1. monoclinic Ti6Zr3CN2 [C2/m, No. 12]: r²SCAN+SOC near-Fermi-level density of states (DOS, window half-width ≈ 0.4 eV) 0.653 states/eV per atom
2. tetragonal Ag4Zr [I4/m, No. 87]: DFT (PBEsol) near-Fermi-level density of states (DOS, window half-width ≈ 0.4 eV) 0.469 states/eV per atom
3. hexagonal ZnTi3N2 [P63/mmc, No. 194]: DFT-LDA near-Fermi-level density of states (DOS, window half-width ≈ 0.4 eV) 0.479 states/eV per atom
4. orthorhombic Zn3Rh6Nb2Hf [Immm, No. 71]: WC near-Fermi-level density of states (DOS, window half-width ≈ 0.4 eV) 0.610 states/eV per atom
5. triclinic SnAu4Pd [P-1, No. 2]: HSEsol near-Fermi-level density of states (DOS, window half-width ≈ 0.4 eV) 0.271 states/eV per atom
6. monoclinic BiSnIn [Cm, No. 8]: DFT (PBEsol) near-Fermi-level density of states (DOS, window half-width ≈ 0.4 eV) 0.535 states/eV per atom
7. trigonal Au4Ge4Bi3Sb [P3m1, No. 156]: DFT (PBEsol) near-Fermi-level density of states (DOS, window half-width ≈ 0.4 eV) 0.457 states/eV per atom, G_H 14.47 GPa, Young's modulus E in the Hill approximation 40.48 GPa, elastic stiffness coefficient c11 82.03 GPa, elastic stiffness coefficient c12 49.07 GPa, elastic stiffness coefficient c13 64.72 GPa
8. tetragonal SnCd2GeAs4 [I-42m, No. 121]: DFT (PBEsol) near-Fermi-level density of states (DOS, window half-width ≈ 0.4 eV) 0.168 states/eV per atom, G_H 23.30 GPa, Young's modulus E in the Hill approximation 61.56 GPa, elastic stiffness coefficient c11 76.20 GPa, elastic stiffness coefficient c12 46.40 GPa, elastic stiffness coefficient c13 47.01 GPa
9. face-centered cubic ruthenium: DFT-LDA near-Fermi-level density of states (DOS, window half-width ≈ 0.4 eV) 1.036 states/eV per atom
10. Ti2WAl [P4/mmm]: DFT (PBEsol) near-Fermi-level density of states (DOS, window half-width ≈ 0.4 eV) 0.661 states/eV per atom
11. TiAg3 [P63/mmc]: r2SCAN meta-GGA near-Fermi-level density of states (DOS, window half-width ≈ 0.4 eV) 0.810 states/eV per atom, spin polarization ratio near the Fermi energy 37.33 %, largest single-site spin moment (m_max) 1.248 μB
12. HfTi5W2Zn4 [I4/mmm]: HSE06 hybrid DFT near-Fermi-level density of states (DOS, window half-width ≈ 0.4 eV) 0.605 states/eV per atom
13. tetragonal Ru2MoSi [P4/mmm, No. 123]: AM05 near-Fermi-level density of states (DOS, window half-width ≈ 0.4 eV) 0.607 states/eV per atom
14. trigonal Ti4S5Te3 [P3m1, No. 156]: MVS near-Fermi-level density of states (DOS, window half-width ≈ 0.4 eV) 0.474 states/eV per atom
15. orthorhombic W4Si3Ge5 [Imm2, No. 44]: DFT (PBEsol) near-Fermi-level density of states (DOS, window half-width ≈ 0.4 eV) 0.217 states/eV per atom, G_H 167.1 GPa, Young's modulus E in the Hill approximation 394.4 GPa, ω_max(Γ) of the simulation cell 363.4 cm^-1, mixing enthalpy with respect to I4/mmm WSi2 and I4/mmm WGe2 22.58 meV per atom, ν_VRH 0.180
16. MgInGa4S8 [F-43m]: PBEsol+D3(BJ) near-Fermi-level density of states (DOS, window half-width ≈ 0.4 eV) 0.185 states/eV per atom